First-principles data

With HISS, we obtain for the (100) facet of AgIn2SbTe2 (space group Cmc21) (13.7-Å-thick slab) an ionisation energy of 4.96 eV. With WC, we obtain for the (110) surface of Al2SiS (space group I-42d) (15.7 Å film) an ionisation energy of 5.04 eV. Calculations on the (11-20) facet of CsRbO (space group R3m) (8.2-Å-thick slab) with hybrid DFT (HSE06) yield an ionisation energy of 2.50 eV. Calculations on the (110) facet of In2SbBi (space group I-42d) (9.4-Å-thick slab) with SCAN yield an ionisation energy of 4.47 eV. Calculations on the (100) facet of Cd3Hg2S5 (space group Imm2) (8.3-Å-thick slab) with hybrid DFT (HSE06) yield an ionisation energy of 6.43 eV. Calculations on the (100) facet of SrHN (space group I4mm) (9.4-Å-thick slab) with DFT-PBEsol yield an ionisation energy of 1.96 eV. With DFT-PBEsol, we obtain for the (110) facet of SrSbS2I (space group P21/m) (8.4-Å-thick slab) an ionisation energy of 5.94 eV. Calculations on a thin (100)-oriented layer of SrAl2Te4 (~12 Å thick, indexed on the ordered crystal's axes) with DFT (r2SCAN) yield an ionisation energy of 5.83 eV. With DFT-PBEsol, we obtain for the (010) facet of Ba2ThAg2Se5 (space group C2/m) (8.7-Å-thick slab) an ionisation energy of 4.54 eV. With DFT (r2SCAN), we obtain for the (100) facet of AgVF6 (space group C2/m) (11.8-Å-thick slab) an ionisation energy of 7.64 eV. Calculations on a sheet of Pt5Se9Te (space group Cm) (2 layers) with rVV10 (remark: doubtful) yield an ionisation energy of 5.15 eV. Calculations on the (110) surface of ZrRhAs (space group F-43m) (8.5 Å film) with r2SCAN+rVV10 yield an ionisation energy of 3.98 eV. Calculations on a free-standing 2D crystal of CrAlSe3 (space group Cmc21) (1 layer thick) with hybrid DFT (HSE06) yield an ionisation energy of 6.29 eV. Calculations on the (100) facet of InAl2P2Sb (space group I-4m2) (6.2-Å-thick slab) with hybrid DFT (HSE06) yield an ionisation energy of 5.24 eV. With DFT-PBEsol, we obtain for the (11-20) facet of YbAl2Si2 (space group P-3m1) (4.1-Å-thick slab) an ionisation energy of 4.12 eV. Calculations on the (001) surface of RhPSe (space group P213) (11.6 Å film) with MGGAC yield an ionisation energy of 5.45 eV. Calculations on a free-standing 2D crystal of Hf2S3Se (space group P-3m1) (thickness of 2 layers) with DFT (LDA) yield an ionisation energy of 6.25 eV. Calculations on the (110) facet of YbCeSe3 (space group Cmcm) (7.6-Å-thick slab) with DFT (r2SCAN) (remark: 4f levels left out) yield an ionisation energy of 5.20 eV. Calculations on a thin (100)-oriented layer of Ca4GeS5 (thickness: approx. 9 Å, indexing: ordered cell, substitution: Pb for outermost Ca) with AM05 yield an ionisation energy of 4.14 eV. Calculations on the (010) surface of LaO2 (space group C2/m) (4.1 Å film) with DFT (LDA) yield an ionisation energy of 4.25 eV. With HSE06+D3(BJ), we obtain for a sheet of YBr3 (space group R-3) (2 layers) an ionisation energy of 8.33 eV. Calculations on the (110) facet of RbKNaSb (space group F-43m) (11.5-Å-thick slab) with hybrid DFT (HSE06) yield an ionisation energy of 2.79 eV. With DFT (r2SCAN), we obtain for the (100) surface of Cd2SeTe (space group P4/nmm) (4.2 Å film) an ionisation energy of 4.96 eV. With HISS, we obtain for a free-standing 2D crystal of SnZnSSe (space group P3m1) (thickness of 3 layers) (remark: doubtful) an ionisation energy of 5.19 eV. Calculations on a free-standing 2D crystal of YSiTe3 (space group P-31m) (thickness of 2 layers) with r2SCAN+rVV10 yield an ionisation energy of 5.93 eV. Calculations on the (010) facet of RbGaP (space group C2/m) (5.9-Å-thick slab) with DFT-PBEsol yield an ionisation energy of 2.69 eV. Calculations on a free-standing 2D crystal of lizardite (Mg3H4Si2O9) (space group P31m) (1 layer thick) with r2SCAN+D3(BJ) (remark: doubtful) yield an ionisation energy of 4.66 eV. With hybrid DFT (HSE06), we obtain for the (100) facet of Mg2HgZnS4 (space group I-42m) (11.3-Å-thick slab) an ionisation energy of 6.55 eV. With hybrid DFT (HSE06), we obtain for the (101) facet of Cu2ZrF8 (space group I422) (14.1-Å-thick slab) an ionisation energy of 10.46 eV. Calculations on the (010) facet of Al5P4Sb (space group Cm) (4.0-Å-thick slab) with hybrid DFT (HSE06) yield an ionisation energy of 6.23 eV. With MS-PBEl, we obtain for the (001) facet of RbClF (space group I4/mmm) (9.2-Å-thick slab) an ionisation energy of 5.84 eV. Calculations on a sheet of MgMn2Cl6 (space group C2/m) (1 layer) with DFT (LDA) (remark: not the ground state) yield an ionisation energy of 6.70 eV.